Simulation summary

formula  symmetry  system  theory  remark  result
HfZrTaTe2Se4  Cm  -  HSE06+D3(BJ)  -  DOS within ~0.4 eV of EF 0.319 states/eV per atom; formation energy referenced to the Cm phases of HfZrTaTe6 and HfZrTaSe6 22.53 meV per atom
silver bismuth telluride Ag5BiTe6  C2/m  neutral bismuth-on-tellurium antisite defect (Bi_{Te}) (site 2 of 2), 36-atom supercell  r2SCAN meta-GGA  doubtful: the cells may differ in a second way, such as a distortion that only some of them made, so their differences needn't come from the stated change  DOS within ~0.4 eV of EF 0.465 states/eV per atom
ε-tantalum mononitride  P-62m  substitutional lithium on the tantalum site (Li_{Ta}) (6-fold site), 1 out of 18  optPBE-vdW  -  DOS within ~0.4 eV of EF 0.172 states/eV per atom
nickel gold selenide Ni2AuSe3  P-3m1  substitutional palladium on the nickel site (Pd_{Ni}) (6-fold site), 1 out of 12  DFT (PBEsol)  -  DOS within ~0.4 eV of EF 0.380 states/eV per atom